DFT results

H-covered Si(001)-2×1, strained by +1.5% in its plane, reaction BH3(g) + H* → BH2* + H2(g) (exchange with a surface group; the two bonds swap partners) at a surface Si atom, lateral cell area of 2.44 nm²; ωB97M-V//r²SCAN+rVV10 (remark: not checked against measurements); E_ads of the unreacted molecule (negative = bound): -0.70 eV; reaction energy from separated reactants to separated products: 0.08 eV; reaction energy excluding product desorption (separated reactants to adsorbed products): 0.03 eV; E_des (product): 0.05 eV